Simulation summary

[LAK ΔSCF on r2SCAN geometries] amorphous ternary oxide containing indium and gallium in a mole ratio of 3 to 1, O atom (neighbours Ga at 1.98 Å (which has 4 O), In at 2.15 Å (5 O), In at 2.22 Å (5 O), In at 2.27 Å (5 O); 2.7 Å from the defect) at an O vacancy (charge 0; the missing O was bonded to 4 In; nearest metals In at 1.5 Å, In at 2.2 Å, In at 2.2 Å, In at 2.5 Å and In at 3.7 Å) (remark: not checked against measurements; a learned potential made the glass): core-level O 1s binding-energy shift (relative to its element's mean in the defect-free film) = 0.47 eV
[r2SCAN ΔSCF] wurtzite beryllium monoxide, B_Be–B_Be complex, charge 0, atom: O with 1 B at 1.40 Å and 2 Be at 1.57 to 1.58 Å, 1.4 Å from the defect (remark: such values missed their lab check): core-level O 1s binding-energy shift (relative to the perfect crystal) = -0.69 eV, initial-state part of the O 1s shift (relative to the perfect crystal) = -0.68 eV, final-state (screening) part of the O 1s shift (relative to the perfect crystal) = -0.01 eV
[PBEsol ΔSCF on HSE06 geometries] SiO₂ on strained Si₀.₇₅Ge₀.₂₅(001) lattice-matched in plane to Si, O atom (bonded to 2 Si at 1.62 to 1.68 Å with an angle of 124°; 2.6 Å from the defect's centre; 1.5 Å into the amorphous SiO2 from the interface) at an O vacancy (charge 0; 1.8 Å into the amorphous SiO2 from the interface) in a stack (remark: atoms' shifts narrowly missed their lab check; one small model of the interface; the alloy is an ordered stand-in): core-level O 1s binding-energy shift (relative to the mean line inside the amorphous SiO2 without the defect) = -1.15 eV, initial-state part of the O 1s shift (relative to the mean line inside the amorphous SiO2 without the defect) = -0.08 eV, final-state (screening) part of the O 1s shift (relative to the mean line inside the amorphous SiO2 without the defect) = -1.07 eV
[HSE06 ΔSCF] SiO2 on the polar faces of GaN, O atom (bonded to 2 Si at 1.61 Å with an angle of 173°; 3.1 Å from the defect's centre; 2.5 Å into the amorphous SiO2 from the interface at the Ga face (0001) of GaN) at a Ga dangling bond (backed by three N) with added F (charge 0; at the interface at the Ga face (0001) of GaN) in a stack (remark: atoms' shifts narrowly missed their lab check; one small model of the interface): core-level O 1s binding-energy shift (relative to the mean line inside the amorphous SiO2 without the defect) = -0.67 eV